DFT results

Crystal  System  Theory  Remark  Lowest defect formation energy over all sites, charge state +2 [eV]  Lowest defect formation energy over all sites, charge state 0 [eV]
oxygen vacancy in low-density amorphous InGaZnO4 (4.75 g/cm³)  mean across samples, E_F at CBM, reservoir ½O2  HISS  a learned potential made the glass; not checked against measurements  3.64  2.74